Computed values

DFT (r2SCAN) run on Al5 Cu2 Ir2 Ni1 in #38 finished: length of lattice vector a = 2.954 angstrom, cell length b = 4.182 angstrom, cell length c = 20.93 angstrom